Computed values

1. Fe₂PBr [P4mm], spin polarization neglected: DFT (LDA) (remark: doubtful: it includes the strain energy of another functional's geometry) energy relative to the ferromagnetic start -121.6 meV per Fe atom
2. Fe3GaC [Pm-3m], no spin: DFT (LDA) (remark: doubtful: it includes the strain energy of another functional's geometry) energy relative to the ferromagnetic start 50.46 meV per Fe atom
3. Fe₂SiP [Pmc2₁], spin polarization neglected: DFT-r2SCAN (remark: doubtful: it includes the strain energy of another functional's geometry) energy relative to the ferromagnetic start 35.92 meV per Fe atom
4. NaFeSn2O6 [C2/c], no spin: DFT (LDA) (remark: doubtful: it includes the strain energy of another functional's geometry) energy relative to the ferromagnetic start -264.3 meV per Fe atom
5. Fe₆GaBi [P-6m2], alternating spin-up and spin-down (0001) planes: DFT-PBE (remark: doubtful: it includes the strain energy of another functional's geometry) energy relative to the ferromagnetic start 163.3 meV per Fe atom
6. Fe₂AsBr [P-6m2], alternating spin-up and spin-down (10-10) planes: optB88-vdW (remark: doubtful: it includes the strain energy of another functional's geometry) energy relative to the ferromagnetic start -138.8 meV per Fe atom
7. bismuth ferrite [R3c], spin polarization neglected: DFT-r2SCAN (remark: doubtful: it includes the strain energy of another functional's geometry) energy relative to the ferromagnetic start 893.2 meV per Fe atom
8. Ta3FeS6 [P6322], no spin: DFT-r2SCAN (remark: doubtful: it includes the strain energy of another functional's geometry) energy relative to the ferromagnetic start 144.3 meV per Fe atom
9. Pb₂FeNbO₆ [Pmm2], alternating spin-up and spin-down (001) planes: LAK (remark: doubtful: it includes the strain energy of another functional's geometry) energy relative to the ferromagnetic start -221.6 meV per Fe atom
10. InFeO₃ [R3c], spin polarization neglected: DFT (LDA) energy relative to the ferromagnetic start 136.1 meV per Fe atom
11. FeNbO2Se2 [P2/m], no spin: DFT-r2SCAN (remark: doubtful: it includes the strain energy of another functional's geometry) energy relative to the ferromagnetic start 934.8 meV per Fe atom
12. Zr₂Fe₃Ge [P6₃/mmc], alternating spin-up and spin-down (0001) planes: DFT-PBEsol (remark: doubtful: it includes the strain energy of another functional's geometry) energy relative to the ferromagnetic start 9.69 meV per Fe atom
13. γ′-Fe₄C [Pm-3m], spin polarization neglected: WC (remark: doubtful: it includes the strain energy of another functional's geometry) energy relative to the ferromagnetic start 268.3 meV per Fe atom
14. mu-phase Ta₇Fe₆, spin polarization neglected: DFT-PBEsol (remark: doubtful: it includes the strain energy of another functional's geometry) energy relative to the ferromagnetic start 54.09 meV per Fe atom
15. ScBiFe2O6 [R3], no spin: DFT-PBEsol (remark: doubtful) energy relative to the ferromagnetic start 312.5 meV per Fe atom
16. iron(III) niobate [Cmmm], alternating spin-up and spin-down (001) planes: LAK (remark: doubtful: it includes the strain energy of another functional's geometry) energy relative to the ferromagnetic start -11.15 meV per Fe atom
17. FeB [Pnma], no spin: DFT-r2SCAN (remark: doubtful: it includes the strain energy of another functional's geometry) energy relative to the ferromagnetic start 287.1 meV per Fe atom
18. ZrFe₆Ge₆ [P6/mmm], alternating spin-up and spin-down (0001) planes: DFT-PBEsol (remark: doubtful: it includes the strain energy of another functional's geometry) energy relative to the ferromagnetic start -34.96 meV per Fe atom
19. SnFe3Ge2 [P-6m2], no spin: DFT-PBEsol energy relative to the ferromagnetic start 262.3 meV per Fe atom
20. FePd₂Pt [Fmmm], alternating spin-up and spin-down (100) planes: DFT-r2SCAN (remark: doubtful: it includes the strain energy of another functional's geometry) energy relative to the ferromagnetic start 85.10 meV per Fe atom
21. RbZrFeAs₂ [I-4m2], spin polarization neglected: DFT-r2SCAN (remark: doubtful: it includes the strain energy of another functional's geometry) energy relative to the ferromagnetic start 1443 meV per Fe atom